First-principles data

## HfZrO4 (space group P-4m2), +3.38% shear strain between [110] and [001]
SevenNet-0+D3(BJ) (machine-learned potential) results
ΔE vs. the undeformed cell: 0.593 meV atom⁻¹
shear stress τ: 0.586 GPa

## CaSc2Si2O8 (space group P-3c1, #165), under biaxial strain of -0.8% in the (0001) plane
rigid-ion Morse (force field) results
ΔE vs. the undeformed cell: 1.009 meV atom⁻¹
average in-plane stress (tensile positive): -1.374 GPa

## ZrTi4N5 (space group R-3m, #166), under biaxial strain of +0.8% in the (10-10) plane
PET-OMat-S (machine-learned potential) results
ΔE vs. the undeformed cell: 1.930 meV atom⁻¹
average in-plane stress (tensile positive): 3.811 GPa

## HfZrTi2S8 (space group Cmm2), +2% biaxial strain in the (001) plane
MACE-MPA-0 (machine-learned potential) results
ΔE vs. the undeformed cell: 6.965 meV atom⁻¹
average in-plane stress (tensile positive): 2.566 GPa

## In2AlGaN4 (space group P3m1, #156), uniaxial [11-20] strain of -1.6%
SevenNet-l3i5 (machine-learned potential) results
ΔE vs. the undeformed cell: 2.015 meV atom⁻¹
tension-positive uniaxial stress: -2.982 GPa

## 4H-zinc sulfide (space group P63mc, #186), under biaxial strain of +1.6% in the (0001) plane
MACE-MPA-0+D3(BJ) (machine-learned potential) results
ΔE vs. the undeformed cell: 4.819 meV atom⁻¹
average in-plane stress (tensile positive): 2.411 GPa

## 2H-tin disulfide (space group P-3m1, #164), shear strain of +0.75% between the [11-20] and [0001] directions
MACE-MPA-0+D3(BJ) (machine-learned potential) results
ΔE vs. the undeformed cell: 0.051 meV atom⁻¹
shear stress τ: 0.100 GPa

## Ba2Si3Ge (space group Imm2, #44), uniaxial [010] strain of +1.5%
PET-OMat-S (machine-learned potential) results
ΔE vs. the undeformed cell: 0.807 meV atom⁻¹
tension-positive uniaxial stress: 0.652 GPa